First-principles data

* ZrSe2, sheet: GGA-PBE ionization potential 5.6 eV
* trigonal Cu2Al3 (No. 164): MACE-MPA-0 (machine-learned potential) volume 15 Å³ per atom
* orthorhombic TiSi (No. 65), biaxially strained by +4.5% in the (010) plane, cell otherwise fixed: RPBE density of states within about 0.2 eV of the Fermi level 0.606 states/eV per atom, energy relative to the unstrained cell 51.50 meV/atom, mean in-plane stress, positive in tension 11.40 GPa
* moissanite-6H (SiC): GLLB-SC (remark: doubtful: the k-points may have missed a band edge, or a crossing of bands) mean electron mass 0.60 electron masses [measured: electron mass = 0.69 m_e (6H)]